At the r2SCAN+rVV10 level, the reaction O-Hf(NEtMe)(OH)2* + H2O → O-Hf(OH)3* + HNEtMe (co-reactant's ligand exchange; following O-H* + Hf(NEtMe)4 → O-Hf(NEtMe)3* + HNEtMe and then O-Hf(NEtMe)3* + H2O → O-Hf(NEtMe)2(OH)* + HNEtMe and then O-Hf(NEtMe)2(OH)* + H2O → O-Hf(NEtMe)(OH)2* + HNEtMe; the grafted Hf is bonded to one O and one OH of the surface) on α-cristobalite SiO₂(101) with 4.9 Q3 silanols (single Si-OH) per nm² (cell cross-section 1.63 nm² parallel to the surface) shows a zero-point correction to the activation barrier (from the adsorbed state) of -0.08 eV, a zero-point correction to the transition-state energy (relative to the separated reactants) of 0.01 eV, a zero-point correction to the adsorption energy before reaction of 0.10 eV and a zero-point correction to the reaction energy (from the separated reactants to the separated products) of 0.07 eV. At the transition-state theory on rev-vdW-DF2//r2SCAN+rVV10 level, MoCl5 adsorbed on a full inhibitor layer of dichlorodimethylsilane (bound by SiMe2Cl2 + H* → SiC2H6Cl* + HCl; 2.6 per nm²), less one molecule per cell, on amorphous Si₃N₄ surface with 4.3 NH₂ nm⁻² and 4.3 NH nm⁻² (cell footprint 1.16 nm²) (remark: not checked against measurements; one patch of a glass that a learned potential made; the slab has a lower form; with estimated vibrations) shows a Arrhenius activation energy of molecular desorption (400 °C) of 1.05 eV, a log10 of the rate constant of molecular desorption in s⁻¹ (250 °C) of 9.0, a log10 of the rate constant of molecular desorption in s⁻¹ (400 °C) of 11.3 and a log10 of the rate constant of molecular desorption in s⁻¹ (550 °C) of 12.7.